With hybrid DFT (HSE06), we obtain for Ba₄HfTi₃O₁₂ (space group I4mm) a theoretical energy gap including spin-orbit interaction of 3.60 eV.

With hybrid DFT (HSE06), we obtain for Sr₁₅CaSn₁₆O₄₈ (space group I4̄2m) a theoretical energy gap including spin-orbit interaction of 3.57 eV, a density ρ of 6.35 g/cm3 and an energy relative to the most stable decomposition products of 7 meV/atom.

Calculations on SnSe15O32 (space group Cm) with HSE06+D3 yield a theoretical energy gap including spin-orbit interaction of 4.29 eV, a density ρ of 4.41 g/cm3 and an energy relative to the most stable decomposition products of 57 meV/atom.

Calculations on Cs₁₆LiCu₁₅Se₁₆ (space group C2/m) with HSEsol yield a theoretical energy gap including spin-orbit interaction of 2.42 eV, a density ρ of 4.63 g/cm3 and an energy relative to the most stable decomposition products of 42 meV/atom.